DFT results

HgCdSe2 (Cm), (11-3) surface, ending in HgCdSe2 over HgCdSe2, from the bulk band edges | HSE06 | valence band maximum below the vacuum level 5.98 eV
S1 Se3 Zn4 (R3m, no. 160), substitutional Ni on the Zn site, position 3a, x/a = 0, y/b = 0, z/c = 0.25 | r2SCAN with HSE06 band edges | E_ZPL (hole capture, initial charge -1) 1.85 eV | structural relaxation energy after a defect of charge -1 captures a hole 0.21 eV | average phonon energy for hole capture in charge state -1 22 meV | HR factor S, lower limit (h⁺ capture, charge state -1) 9.5 | classical energy barrier for hole capture by multiphonon emission at charge -1 3.17 eV | emission maximum assuming radiative hole capture by a center of charge -1 1.64 eV